SiGe (F-43m) with Be on 1.56% of the Ge sites (3.7×10²⁰ cm⁻³), ordered alloy, periodic array of neutral dopants, at the undoped r2SCAN lattice, no spin-orbit coupling | LAK on r2SCAN geometries (remark: not checked against measurements) | ΔE$_{V}$ on doping (host-core aligned) 0.121 eV | valence-band-edge spectral weight after doping 92 % | percentage contribution of beryllium to the valence band maximum (VBM) 2.8 % | CBM energy of the doped crystal relative to the pristine CBM, after alignment at the host cores 0.047 eV | unfolded spectral weight of the conduction band minimum 99 % | beryllium character of the conduction band edge 0.1 %
the reaction SiH2Cl2* → SiHCl2* + H* on Si-terminated IrSi(011) (axes b < a < c) precovered with 19.1 Ir per nm², 1.57 nm² cell | harmonic transition-state theory on rev-vdW-DF2 (remark: this method missed its lab check on clean surfaces' barriers; an adsorbed state may be short-lived; the saddle is mainly another motion than the bond's breaking) | base-10 logarithm of the per-site reverse rate constant in s⁻¹ at 300 °C and unit coverages -5.9
rhombohedral ZnInGaO$_{4}$ (R3m, rhombohedral), lanthanum substitutional on gallium, chemically ordered cell with 1 × 10²⁰ neutral defects per cm³, at 300 K within the relaxation time approximation | r2SCAN + T-matrix and Boltzmann transport (remark: this method missed its lab check; the real, disordered material conducts heat much less well) | cutoff phonon mean free path for 50% accumulation of κ$_{lat}$ 220 nm
gas-phase protolysis RuCp2 + CH3SH → Ru(CH3S)Cp + CpH | ωB97M-V//ωB97X-D3(BJ) (remark: this method missed its lab check on activation energies; the saddle lies below the separated products; part of the path wasn't followed, so the barrier may be higher) | enthalpy of activation at 298 K (singlet pathway, from separated reactants) 178.1 kJ mol⁻¹
the reaction Rh(EtCp)(chd)* → Rh(cyclo[CH2CHCHCHCHCH])(EtCp)* + H* on Rh(111) precovered with 10.2 H per nm², 1.57 nm² cell, chd: 1,3-cyclohexadiene | optB88-vdW//rev-vdW-DF2 (remark: the same calculation in rev-vdW-DF2 missed its lab check on clean surfaces' barriers) | energy barrier for the surface reaction from the adsorbed initial state 0.76 eV | transition-state destabilization relative to the clean surface, both energies referenced to the gas (positive = less stable) 0.14 eV
amorphous In-Ga-Zn oxide (In:Ga:Zn = 1:3:6), O atom (bonded to 1 Ga and 2 Zn; to 1 Ga and 3 Zn without the defect; 2.81 Å from the defect) at an O vacancy holding one H (charge -1; as H on metal; the missing O was bonded to 1 Ga and 3 Zn; nearest metals Zn at 1.7 Å, Ga at 1.8 Å, Zn at 2.1 Å, Zn at 2.1 Å and Ga at 3.4 Å) | LAK on r2SCAN geometries (remark: such values missed their lab check; a learned potential made the glass; it may ionize in a larger cell; metals trap two of the electrons, and in HSE06 such forms are almost never as stable as charge +1) | ¹⁷O quadrupolar coupling constant C_Q 3.94 MHz
Pt substituting for Ta in amorphous Ta$_{50}$C$_{25}$N$_{25}$, sample mean, one value per site | RPBE on r2SCAN geometries (remark: not checked against measurements; a learned potential made the glass; some hops end in hardly any well; sites were chosen for an easy hop of the host's atom) | E$_{m}$ (hop into adjacent Ta vacancy) 0.56 eV
CuCl2(001), reaction Cu(CH3COO)2* → Cu vacancy + Cu(CH3COO)2(g) at a top Cu atom (originally bonded to 4 Cl), 1.67 nm² cell | HSE06-D3(BJ)//r2SCAN+rVV10 (remark: not checked against measurements; a lower magnetic state may exist; its electronic state is in doubt) | desorption energy (E$_{des}$) of the etch product 2.60 eV